Computed values

GaN(0001) with 75% of the surface Ga atoms terminated by OH and 25% by H2O, after replacement of 2.9 OH/nm² with Br, 1.05 nm² cell | r²SCAN+rVV10 (remark: a rebuilt layer, which a real surface needn't reach; from a provisional projection; the polar slab has an unscreened field; the starting surface has a lower form) | average Br–Ga ICOHP of added Br bonded to 1 Ga -6.32 eV | mean ICOBI per Br–Ga bond, added Br with 1 Ga neighbours 0.88